Computed values

compound & space group & case & theory & work function [eV] \\
\hline
Ti4WGe3 & I4/mcm & (211) surface & DFT-r2SCAN & 4.28 \\
Th5AgIn2 & I4/mcm & (101) surface & DFT-r2SCAN & 3.40 \\
TaFeSi2 & Pbam & (110) surface & DFT-r2SCAN & 4.41 \\
Er$_2$Pt$_9$Ga$_3$(011) & C2/c, no. 15 & - & DFT-r2SCAN & 4.50 \\
Zr5C3S2 & R-3m & (01-12) surface & DFT-r2SCAN & 3.37 \\
Nb5C4H & I4/m & (001) surface & DFT-r2SCAN & 3.60 \\
YThSi2 & C2/c & (001) surface & DFT-r2SCAN & 2.59 \\
Sr3NiCu2 & Cmcm & (041) surface, no spin & DFT-PBEsol & 2.51 \\
SmRh$_2$Ge$_2$(103) & I4/mmm, no. 139 & - & DFT-r2SCAN & 4.25 \\
Pd$_2$Cu(031) & Immm, no. 71 & - & DFT-r2SCAN & 5.14 \\
CuGaAl(0001) & R-3m, no. 166 & - & DFT-r2SCAN & 4.52 \\
Pt$_5$Cu$_3$P$_2$(114) & I4/mmm, no. 139 & - & DFT-r2SCAN & 5.33 \\
Ni2GaSi2 & I4/mmm & (110) surface, no spin & DFT-r2SCAN & 4.40 \\
Na$_2$Ni$_3$Ge$_5$(121) & Ibam, no. 72 & no spin & r2SCAN+rVV10 & 3.33 \\
Zr2Ir6B & Fm-3m & (331) surface & DFT-r2SCAN & 4.49 \\
Sr$_2$PdHO$_2$(001) & Immm, no. 71 & - & r2SCAN+rVV10 & 1.69 \\